Computed values

| compound | space group | system | method | remark | result |
|---|---|---|---|---|---|
| monoclinic HfO₂ | - | strontium-sulfur pair (SrHf–SO), charge state -2, at the O site coordinated by 3 Hf at 2.04–2.14 Å | r2SCAN meta-GGA | such values missed their lab check | initial-state O 1s binding-energy shift from the perfect crystal (mean over 2 atoms 3.5 Å from the defect's centre, the higher in value of 2 sorts there) -0.51 eV; initial-state O 1s binding-energy shift from the perfect crystal (one atom 3.6 Å from the defect's centre) -0.82 eV; initial-state O 1s binding-energy shift from the perfect crystal (one atom 3.8 Å from the defect's centre) -0.35 eV; initial-state O 1s binding-energy shift from the perfect crystal (one atom 3.9 Å from the defect's centre) -0.58 eV |
| hafnon (HfSiO₄) | - | hydrogen-vacancy pair (Hᵢ–V(Hf)), defect charge of -1 | r2SCAN meta-GGA | such values missed their lab check | initial-state O 1s binding-energy shift from the perfect crystal (one atom 3.5 Å from the defect's centre, the higher in value of 2 sorts there) -0.26 eV; initial-state Si 2p binding-energy shift from the perfect crystal (one atom 3.6 Å from the defect's centre) -0.85 eV; initial-state O 1s binding-energy shift from the perfect crystal (one atom 3.7 Å from the defect's centre) -0.11 eV |
| baddeleyite (ZrO₂) | - | yttrium-silicon pair (YZr–SiZr), defect charge of -1 | r2SCAN meta-GGA | such values missed their lab check | initial-state O 1s binding-energy shift from the perfect crystal (one atom 2.9 Å from the defect's centre, the highest in value of 3 sorts there) 0.39 eV; initial-state O 1s binding-energy shift from the perfect crystal (one atom 3.2 Å from the defect's centre) -0.58 eV; initial-state O 1s binding-energy shift from the perfect crystal (one atom 3.3 Å from the defect's centre) -0.40 eV; initial-state O 1s binding-energy shift from the perfect crystal (one atom 3.5 Å from the defect's centre) 0.36 eV; initial-state O 1s binding-energy shift from the perfect crystal (one atom 3.8 Å from the defect's centre) -0.33 eV; initial-state O 1s binding-energy shift from the perfect crystal (one atom 4.1 Å from the defect's centre) -0.70 eV |
| beta-Ga2O3 | C2/m | Hf on Ga's site next to Zn on Ga's site, charge 0, on the Ga site with 6 O at 1.94 to 2.07 Å | r2SCAN meta-GGA | such values missed their lab check | initial-state O 1s binding-energy shift from the perfect crystal (one atom 1.3 Å from the defect's centre) 0.00 eV; initial-state O 1s binding-energy shift from the perfect crystal (one atom 1.6 Å from the defect's centre) -0.20 eV; initial-state O 1s binding-energy shift from the perfect crystal (one atom 2.4 Å from the defect's centre) -0.37 eV; initial-state O 1s binding-energy shift from the perfect crystal (one atom 2.5 Å from the defect's centre) -0.29 eV; initial-state O 1s binding-energy shift from the perfect crystal (one atom 2.6 Å from the defect's centre) 0.29 eV; initial-state O 1s binding-energy shift from the perfect crystal (one atom 2.7 Å from the defect's centre) 0.00 eV |
| ordered Hf₀.₅Zr₀.₅O₂ | Pc | strontium-nitrogen pair (SrHf–NO), polar orthorhombic polymorph, (001) planes occupied alternately by hafnium and zirconium, defect of net charge +1 at the oxygen position 2.04 to 2.13 Å from 2 Hf and 2.17 Å from 1 Zr | r2SCAN meta-GGA | such values missed their lab check | initial-state O 1s binding-energy shift from the perfect crystal (one atom 1.9 Å from the defect's centre) 2.26 eV; initial-state O 1s binding-energy shift from the perfect crystal (one atom 2.6 Å from the defect's centre) 2.49 eV; initial-state O 1s binding-energy shift from the perfect crystal (one atom 2.8 Å from the defect's centre, the lower in value of 2 sorts there) -0.29 eV; initial-state O 1s binding-energy shift from the perfect crystal (one atom 2.8 Å from the defect's centre, the higher in value of 2 sorts there) 0.34 eV; initial-state O 1s binding-energy shift from the perfect crystal (one atom 2.9 Å from the defect's centre) 0.38 eV; initial-state O 1s binding-energy shift from the perfect crystal (one atom 3.0 Å from the defect's centre) -0.16 eV |
| alpha-Al2O3 | R-3c | interstitial Co, charge -1 | r2SCAN meta-GGA | such values missed their lab check | initial-state O 1s binding-energy shift from the perfect crystal (one atom 1.8 Å from the defect's centre) -0.71 eV; initial-state O 1s binding-energy shift from the perfect crystal (one atom 1.9 Å from the defect's centre) -0.79 eV; initial-state O 1s binding-energy shift from the perfect crystal (one atom 2.2 Å from the defect's centre) -0.48 eV; initial-state O 1s binding-energy shift from the perfect crystal (one atom 2.5 Å from the defect's centre) -0.45 eV; initial-state O 1s binding-energy shift from the perfect crystal (one atom 2.6 Å from the defect's centre) -1.33 eV; initial-state O 1s binding-energy shift from the perfect crystal (mean over 2 atoms 2.8 Å from the defect's centre) -0.37 eV |
| α-quartz GeO₂ | - | hafnium-fluorine pair (HfGe–FO), defect charge of +1 | r2SCAN meta-GGA | such values missed their lab check | initial-state O 1s binding-energy shift from the perfect crystal (mean over 2 atoms 1.9 Å from the defect's centre) 0.11 eV; initial-state O 1s binding-energy shift from the perfect crystal (one atom 2.0 Å from the defect's centre) -0.04 eV; initial-state Ge 2p binding-energy shift from the perfect crystal (one atom 3.1 Å from the defect's centre) 0.56 eV; initial-state O 1s binding-energy shift from the perfect crystal (one atom 3.3 Å from the defect's centre, the lower in value of 2 sorts there) 0.35 eV; initial-state O 1s binding-energy shift from the perfect crystal (one atom 3.3 Å from the defect's centre, the higher in value of 2 sorts there) 0.49 eV; initial-state Ge 2p binding-energy shift from the perfect crystal (one atom 3.4 Å from the defect's centre) 0.46 eV |